a-InGaZnO4 (low density, 4.75 g/cc), Zn atom (bonded to 4 O; 3.70 Å from the defect) at an O vacancy (charge +2; the missing O was bonded to 1 In, 1 Ga and 1 Zn; nearest metals Ga at 2.1 Å, In at 2.5 Å, Zn at 2.5 Å, In at 3.3 Å and Ga at 3.4 Å)
functional: LAK on r2SCAN geometries
remark: such values missed their lab check; a learned potential made the glass
⁶⁷Zn quadrupolar coupling constant C_Q: -17.5 MHz

amorphous SiO2 with free OH (rearranged, 5.5 HF adsorbed per nm²), 1.45 nm² surface cell
functional: r2SCAN+rVV10
remark: a rebuilt layer, which a real surface needn't reach; one patch of a glass that a learned potential made
Q_Bader (mean, before modification) of surface Si that ends up bonded to 1 added F: 3.34 e
mean Bader charge of surface Si bonded to 1 added F, after modification: 3.37 e
⟨d(Si–O)⟩ of the intact back bonds before modification for surface Si bonded to 1 of the added F atoms: 1.641 Å
⟨d(Si–O)⟩ of the intact back bonds after modification for surface Si bonded to 1 of the added F atoms: 1.606 Å

bare Co(0001) versus methylated amorphous SiO2 (a model of SiOCH), with 2.8 Si-CH3 and 1.4 OH per nm², initial uptake of bis(ethylcyclopentadienyl)ruthenium after the inhibitor (dimethylamino)trimethylsilane (100 Pa; a full layer wherever it stays), precursor at 10 Pa
functional: transition-state theory on rev-vdW-DF2//r2SCAN+rVV10 (no better than guessing on published processes)
remark: this method missed its lab check on sticking probabilities; first steps on ideal surfaces, not a film's selectivity; one patch of a glass that a learned potential made; the slab may have a lower form; this approach missed its lab check on selectivity; uptake on Co(0001) may be too high
log10 of the uptake rate ratio of Co(0001) to SiOCH at 150 °C: 21.0
log10 of the uptake rate ratio of Co(0001) to SiOCH at 250 °C: 22.2
log10 of the uptake rate ratio of Co(0001) to SiOCH at 350 °C: 18.0

aqueous conversion of [Ga(C3H7NO2)(OH)(H2O)4]²⁺ (octahedral, singlet, ligand bound by 1 carboxyl O, protonated at amine N) to [Ga(C3H7NO2)(OH)(H2O)3]²⁺ (octahedral, singlet, ligand bound by 2 carboxyl O, protonated at amine N), balanced by liquid water; ligand, in any protonation state: β-alaninate
functional: ωB97M-V/SMD//B3LYP-D4 with 12 explicit outer waters and a learned potential's vibrations
remark: not checked against measurements; unsure by about 10 kJ/mol
standard Gibbs free energy change at 25 °C: 27.0 kJ/mol

bare W(110), surface W atom (bonded to 10 W, and to N of the adsorbate; 0.1 Å above the adsorbate-free surface's top heavy atom) beside intact adsorbed pyridine, coverage 0.88 per nm²
functional: r2SCAN on r2SCAN+rVV10 geometries
ground-state Bader charge of W: 0.41 e
atoms-in-molecules (AIM) charge on W with the core vacancy present and its charge counted: -0.16 e

shorted FeCAP made of (001)-oriented Pca21 Hf0.5Zr0.5O2 and Ir(110) electrodes, 8 cation planes thick, ordered alloy, fcc Ir strained to fit the film, abrupt single-domain model, polarization counted from cubic fluorite, polarized from bottom to top, with one O moved from the film's outermost layer into the electrode at the bottom interface, one per 79 Å², neutral cell
functional: PBEsol on r2SCAN+rVV10 geometries
remark: not checked against measurements; an unfinished lab check has two electrodes in the wrong order
reaction energy for oxygen transfer from the film into the electrode: 4.66 eV

adsorbed CO on the (111) surface of platinum, surface cell area 1.29 nm²
functional: optB88-vdW//rev-vdW-DF2
remark: the surface itself rearranges; a forced packing, past saturation
mean adsorption energy (per adsorbate, negative for favorable adsorption) at a surface density of 15.5 nm⁻²: -0.81 eV

WBr3 on tetragonal WSi2(112) with Si termination
functional: optB88-vdW//rev-vdW-DF2
remark: the same calculation in rev-vdW-DF2 missed its lab check on binding energies
G_ads (harmonic), 10 Pa, 200 °C: -3.98 eV
G_ads (harmonic), 10 Pa, 300 °C: -3.69 eV
G_ads (harmonic), 10 Pa, 400 °C: -3.40 eV

hexagonal CW
functional: TASK
remark: not checked against measurements
ρ₀λ product along a (constant mean free path approximation): 28.2 ×10⁻¹⁶ Ω m²
product of bulk resistivity and electron mean free path for current along c, with constant mean free path: 32.6 ×10⁻¹⁶ Ω m²
directionally averaged resistivity–mean free path product, constant-λ approximation: 29.5 ×10⁻¹⁶ Ω m²

gas-phase dissociative ionization e⁻ + SiCl2(OtBu) → SiCl2⁺ + OtBu + 2 e⁻
functional: r2SCAN-D4//ωB97X-D3(BJ)
remark: not checked against measurements
thermochemical threshold at 0 K: 12.55 eV

bare Mo(110) versus α-cristobalite SiO2(101) with 4.9 Si-H per nm², initial uptake of MoCl5 after the inhibitor (dimethylamino)trimethylsilane (100 Pa; a full layer wherever it stays), precursor gas at 10 Pa
functional: transition-state theory on r2SCAN+rVV10 (no better than guessing on published processes)
remark: this method missed its lab check on sticking probabilities; first steps on ideal surfaces, not a film's selectivity; the limits are for a further step that takes 1 s or no time; this approach missed its lab check on selectivity; uptake on Mo(110) may be too high
lower limit of log10 of the uptake rate on Mo(110) over that on H-terminated cristobalite (250 °C): 9
lower limit of log10 of the uptake rate on Mo(110) over that on H-terminated cristobalite (400 °C): 8
lower limit of log10 of the uptake rate on Mo(110) over that on H-terminated cristobalite (550 °C): 7.4
upper limit of log10 of the uptake rate on Mo(110) over that on H-terminated cristobalite (250 °C): 13.2
upper limit of log10 of the uptake rate on Mo(110) over that on H-terminated cristobalite (400 °C): 11.3
upper limit of log10 of the uptake rate on Mo(110) over that on H-terminated cristobalite (550 °C): 10.1

gas-phase reaction Se(NiPr2)2 → SeH(NiPr2) + iPrN=CMe2
functional: transition-state theory on CCSD(T)//PBE0-D3(BJ)
remark: not checked against measurements
log10 of the high-pressure-limit rate constant in s⁻¹ at 200 °C: -4.0
log10 of the high-pressure-limit rate constant in s⁻¹ at 300 °C: -1.0
log10 of the high-pressure-limit rate constant in s⁻¹ at 400 °C: 1.2

a-Al2O3/a-InGaZn4O7 stack, O atom (bonded to 1 Si at 1.68 Å, 1 Ga at 1.90 Å and 1 Zn at 2.07 Å; bonded to the added Si; 3.7 Å into the amorphous InGaZn4O7 from the interface) at Si on Zn's site with added H (charge +3; 2.3 Å into the amorphous InGaZn4O7 from the interface) in a stack
functional: HSE06 ΔSCF
remark: atoms' shifts narrowly missed their lab check; one small model of the interface; includes a wider rearrangement of the stack
O 1s core-electron binding energy shift (ΔCEBE), zeroed at the interior average of the amorphous InGaZn4O7 film without the defect: 2.17 eV

Y adatom on free-standing graphene with a 21.8° tilt grain boundary of pentagon-heptagon pairs, adsorbed state, 96-atom supercell of the sheet
functional: r2SCAN+rVV10
vacuum level on the atom's side minus Fermi level: 3.81 eV

clean (111) facet of Cu, reaction Ru(tmm)(CO)3 → Ru(tmm)(CO)2* + CO* (Ru(tmm)(CO)3 = tricarbonyl(trimethylenemethane)ruthenium) at a full inhibitor layer of 2,2,6,6-tetramethyl-3,5-heptanedione (enol) (bound by Hthd → C11H19O2* + ½ H2; 1.3 per nm²), less one molecule per cell,, lateral cell area 1.48 nm², under 10 Pa of gas
functional: transition-state theory on r2SCAN+rVV10
remark: not checked against measurements; an unconfirmed saddle; the inhibitors move aside, over an unknown barrier; the product can fall back, so it assumes a further step that takes 1 s; with estimated vibrations
log10(net TOF / s⁻¹) at 150 °C, without competing reactions: 4.2
log10(net TOF / s⁻¹) at 250 °C, without competing reactions: 3.3
log10(net TOF / s⁻¹) at 350 °C, without competing reactions: 0.8

Hf interstitial (Hf_i) near the interface, m-HfO2(001) on a-SiO2, 1.1 Å from interface 2 in a-SiO2, bonded to 5 O for q = +4 and to 6 O for q = -2
functional: DFT-HSE06
remark: one site in one model; includes a wider rearrangement of the stack; the defect moves or rebonds away from this site; not converged with the cell's size; this method missed its lab check
effective U for charge state +3: -1.46 eV

amorphous In-Ga-Zn-O (In:Ga:Zn = 3:1:2), O atom (bonded to 2 In and 1 Zn at 1.88 to 2.10 Å), no defects, quench #2
functional: HSE06 on r2SCAN geometries
remark: such values missed their lab check; a learned potential made the glass
¹⁷O C_Q: 5.18 MHz

a-HfO2/a-InGaZn4O7 stack, mean line of the regular O atoms inside the amorphous HfO2 in a stack
functional: r2SCAN ΔSCF on HSE06 geometries
remark: one small model of the interface; includes this model's interface dipole
O 1s core level to amorphous InGaZn4O7 VBM energy separation (calibrated to one measured peak): 528.18 eV

AlSb [F-43m], Si on Sb's site, charge -1
functional: DFT-r2SCAN
distance of the silicon atom from its nominal lattice position: 0.00 Å

the gas-phase reaction InCl2(NEt2) → InCl2(NHEt) + C2H4
functional: r2SCAN-D4//PBE0-D3(BJ)
remark: not checked against measurements
ΔH_298K for the reaction: 81.5 kJ/mol

the gas-phase dissociation SiCl2(NMe2)⁻ → SiCl2⁻ + NMe2
functional: ωB97M-V//ωB97X-D3(BJ)
remark: not checked against measurements
ΔE of dissociation at 0 K: 3.42 eV

the aqueous oxidation of the Si-As bond of SiH2(OH)-AsH2 (a cluster model of arsenic-doped silicon) by HO2⁻, 3 further explicit waters, etchant at 1 mol/L, multistep oxidation
functional: B3LYP-D4/C-PCM
remark: this method missed its lab check
Gibbs energy change at 25 °C on going from the structure at the foot of the ωB97M-V barrier to the one at its top: 41.3 kJ/mol

SiCl3OC(CH3)(CHC(CH3)(O)) on the Si-termination of CoSi2(111)
functional: rev-vdW-DF2
remark: a lower, chelated state may have been missed
vibrational zero-point energy change accompanying adsorption: 0 eV
net Bader charge of the adsorbate: -1.31 e
work function change upon adsorption at one adsorbate per 1.49 nm²: -0.40 eV
highest harmonic wavenumber of the adsorbate: 3071 1/cm

gas-phase reaction PtMe2(cod) + NH3 → PtMe(NH2)(cod) + CH4, cod: 1,5-cyclooctadiene
functional: transition-state theory on CCSD(T)//PBE0-D3(BJ)
remark: not checked against measurements; the barrier from the reactants' complex may be much higher
log10 k_eff (s⁻¹) per molecule at 100 Pa co-reactant pressure and 200 °C: -15.8
log10 k_eff (s⁻¹) per molecule at 100 Pa co-reactant pressure and 300 °C: -12.6
log10 k_eff (s⁻¹) per molecule at 100 Pa co-reactant pressure and 400 °C: -10.4

diamond-cubic Ge, As at a substitutional site (As_Ge), defect charge of +1
functional: DFT-PBEsol
remark: the host's gap nearly or wholly closes in this functional
onsite force constant Φii of the arsenic atom along any direction: 10.0 eV/Å²

reaction MoOF3(g) + e⁻ → MoF3⁺(g) + O⁻(g) + e⁻
functional: r2SCAN-D4//ωB97X-D3(BJ)
remark: not checked against measurements
thermochemical threshold at 0 K: 14.08 eV

gaseous Co(CO)(NO)(SMe2), name: carbonyl(dimethyl sulfide)(nitrosyl)cobalt
functional: B2GP-PLYP-D3(BJ)//ωB97X-D3(BJ)
remark: not checked against measurements; not a one-electron transition, so may not be a spectrum's first strong band
anion VDE: 1.33 eV

2H-MoSe2, Nb atom occupying a Mo lattice site (Nb_Mo)
functional: DFT-HSE06
remark: may be too deep; less sure for a partly filled d or f shell; this method missed its lab check
(0/1-) level relative to the valence band maximum: 0.17 eV
(0/1-) level's depth below the conduction band minimum: 1.24 eV

decomposition SiH2Cl* → SiH2* + Cl* over Ni-terminated δ-Ni2Si(100), indexed with b < a < c
functional: RPBE//rev-vdW-DF2
activation energy from the adsorbed reactant: 0.49 eV

the aqueous cleavage of the Si-O bond of Si(OSiH3)2(NH2)-OSiH3 (a cluster model of silicon oxynitride) by HF2⁻, 3 further explicit waters, etchant at 1 mol/L, associative path
functional: PBE0-D3(BJ)/SMD//B3LYP-D4
remark: this method missed its lab check
Gibbs free energy of the reactant complex relative to the separated reactants at 25 °C: 39.6 kJ/mol
relative Gibbs energy of intermediate 1 (adduct, 25 °C, separated reactants = 0): -13.2 kJ/mol
G(TS2) − ΣG(isolated reactants) for the Si–F bond-forming step at 25 °C: 23.4 kJ/mol
G_rel of intermediate 2 (adduct, 25 °C, reference: reactants at infinite separation): -24.6 kJ/mol
ΔG(separated reactants → Si-O cleavage TS3) at 25 °C: 41.5 kJ/mol
Gibbs free energy change from the separated reactants to the product complex at 25 °C: -8.9 kJ/mol

two-atom system of uncharged V and Ta in free space, lowest state found, E(AB) − E(A) − E(B)
functional: scalar-relativistic PBE0
remark: not checked against measurements; lacks spin-orbit coupling, which matters here
E_int at R = 1 Å: 121.2 eV
E_int at R = 1.1 Å: 71.21 eV
E_int at R = 1.2 Å: 41.16 eV
E_int at R = 1.3 Å: 22.89 eV
E_int at R = 1.4 Å: 12.02 eV
E_int at R = 1.5 Å: 5.389 eV

[Hf(C3H2O4)(OH)2(H2O)3] (solvent: water), distorted pentagonal bipyramidal, singlet, ligand bound by 2 carboxyl O; ligand, in any protonation state: malonate
functional: ωB97M-V/SMD//B3LYP-D4 with no outer waters
q_IAO(Hf): 1.73 e
intrinsic atomic orbital charge on the malonate ligand: -1.32 e
mean net charge per inner-sphere water molecule in the intrinsic atomic orbital basis: 0.19 e
mean partial charge per coordinated hydroxide in the intrinsic atomic orbital basis: -0.48 e
highest IAO charge on any H atom: 0.443 e